Calculated properties

- N5 Re4 V3 (P-6m2), rich: Re: r²SCAN surface energy of the lowest termination of the easiest face at the Re-rich limit 1.27 J/m², work function of the lowest termination of the easiest face at the Re-rich limit 5.87 eV